First-principles data

crystal; system; functional; remark; Arrhenius activation energy of the forward reaction (250 °C) [eV]; log10 of the rate constant of the forward reaction in s⁻¹ (250 °C)
amorphous HfO2 with 6.7 OH/nm²; "reaction C6H6O3P* + H* → C6H6 + HO3P* at a full inhibitor layer of phenylphosphonic acid (bound by PhPO3H2 + OH* → PC6H5O3* + H* + H2O; 3.3 per nm²), simulation cell cross-section 1.19 nm²"; transition-state theory on optB88-vdW//r2SCAN+rVV10; "r2SCAN+rVV10 missed its lab check on layers' densities and losses; one patch of a glass that a learned potential made"; 2.24; -8.4